clean Rh(111), surface Rh atom (bonded to 9 Rh, and to C of the adsorbate; level with the adsorbate-free surface's top heavy atom; one of 6 alike) beside the adsorbed product of the step AlMe2* → AlMe* + Me* (earlier: AlMe3 monomer dissociates at its bond to Me), at a coverage of 1.01/nm²
functional: PBEsol ΔSCF on r2SCAN+rVV10 geometries
remark: its lab check passed, but had no case like this; the product may have lower forms
Rh 3d5/2 BE (vs. EF, one-point calibration to experiment): 306.96 eV
binding energy offset of the rhodium 3d5/2 photoemission peak from the substrate's own peak: -0.26 eV